Simulation summary

Formula  System  Method  Remark  Result
ordinary Ge–Ge bond in the vicinity of the interface of nitrided GeO₂ with (001) germanium  0.1 Å into the amorphous GeO2 from interface 2, at a site bonded to 3 Ge + 1 O, Fermi level at the VBM of Ge  r²SCAN  one site in one model; not converged with the cell's size; not checked against measurements  formation energy from the neutral site as built, charge -1 1.60 eV
normal Si-Si bond near the SiO₂/Si₀.₇₅Ge₀.₂₅(001) interface (relaxed Si₀.₇₅Ge₀.₂₅)  0.5 Å into the Si0.75Ge0.25 from interface 1, at a site bonded to 1 Ge + 1 O + 2 Si, Fermi level at the VBM of Si0.75Ge0.25  HISS  one site in one model; not checked against measurements  formation energy from the neutral site as built, charge 0 0.00 eV